First-principles data

scandium ruthenium cobalt carbide ScRuCo2C (P4/mmm), +2% biaxial strain in the (001) plane, other dimensions held; r2SCAN; lowest optical phonon frequency at Γ (imaginary shown as negative): 153.3 cm^-1
Ba-Ag-Cu compound Ba2AgCu (R3m), -2% biaxial strain in the (11-20) plane; r2SCAN+rVV10+SOC; atomic volume: 36.8 A^3/atom